DFT results

## monoclinic Ti$_{6}$Ru$_{6}$OsAl(311) surface in C2/m
r2SCAN results
γ$_{surf}$: 2.9 J/m^2

## Ni13Pd2 in P-1, (010) surface
r2SCAN results
γ$_{surf}$: 2.1 J/m^2